Computed values

AgTlI₂ (I4/mcm) was studied in DD-r2SCANH, where its calculated smallest direct gap equals 2.768 eV.

Within WC, BaSrCa₂Sb₂O (I4mm) (-1.2% biaxial strain parallel to (001)) is found to have a calculated smallest direct gap of 0.567 eV.

Within HISS+SOC, W₄S₅Se₃ (P3m1) is found to have a calculated smallest direct gap of 0.684 eV.

Within DFT-HSE06, Al2AsSb (P3m1) (at 1 GPa) is found to have a calculated smallest direct gap of 1.020 eV.

In₃PS₃ (Cm) was studied in AM05, where its calculated smallest direct gap equals 0.614 eV.

Within HISS, KAg2SbSe4 (I-42m) is found to have a calculated smallest direct gap of 2.233 eV.

Within DD-r2SCANH, Hf₃Zr₂SSe₉ (P3m1) is found to have a calculated smallest direct gap of 1.891 eV.

Within DFT (LDA), calcium chloride (R-3m) is found to have a calculated smallest direct gap of 5.297 eV. In experiments on CaCl2 (Pnnm), the band gap is 10.5 eV (single crystal, XPS and quantum yield).